Calculated properties

* adsorbed Cl atom on the Si-terminated TiSi(210) surface (b < c < a): rev-vdW-DF2 ZPE change on adsorption 0.03 eV, sum of net atomic Bader charges over the adsorbate -0.58 e, adsorption-induced work function shift Δφ for a surface area of 0.97 nm² per adsorbate 0.49 eV, highest-frequency harmonic mode of the adsorbate 296 cm-1
* gas-phase proton-transfer reaction TaF5 + HCOOH → Ta(HCOO)F4 + HF: ωB97M-V//ωB97X-D3(BJ) (remark: this method missed its lab check on transition metals' reaction enthalpies) enthalpy of reaction at 298 K -2.6 kJ/mol, reaction Gibbs free energy (T = 100 °C, p = 1 bar) 8.3 kJ/mol, reaction Gibbs free energy (T = 200 °C, p = 1 bar) 11.1 kJ/mol, reaction Gibbs free energy (T = 300 °C, p = 1 bar) 13.6 kJ/mol, reaction Gibbs free energy (T = 400 °C, p = 1 bar) 15.9 kJ/mol
* lone Mo adatom on the Ni-alloyed Ta(110) surface, with Ni in 25% of top-layer sites: DFT (PBEsol) (remark: the added element's arrangement is assumed) nearest Ta neighbor distance in the transition-state geometry of the most favorable hop 2.36 Å, height above the topmost atom of the clean surface at the saddle point of the lowest-barrier hop 1.79 Å, Bader partial charge at the lowest-barrier hop's transition state -0.30 e, magnitude of the adatom's Hirshfeld magnetic moment (spin only) at the easiest hop's transition state 0.00 Bohr magnetons
* Si0.5Ge0.5(100)-(2×1) slab with one H adsorbed on each atom of the surface dimers, reaction Ge-H* + Hf(NMe2)4 → Ge-Hf(NMe2)3* + HNMe2 (Hf(NMe2)4 = tetrakis(dimethylamido)hafnium), 1.22 nm² periodic slab, gas held at 10 Pa: transition-state theory on r²SCAN+rVV10 (remark: this method missed its lab check on sticking probabilities; one random arrangement of the alloy) base-10 logarithm of the per-site net rate in s⁻¹ at 150 °C, assuming no competing reactions 1.3, base-10 logarithm of the per-site net rate in s⁻¹ at 250 °C, assuming no competing reactions 0.6, base-10 logarithm of the per-site net rate in s⁻¹ at 350 °C, assuming no competing reactions 0.1, base-10 logarithm of the per-site net rate in s⁻¹ at 450 °C, assuming no competing reactions -0.2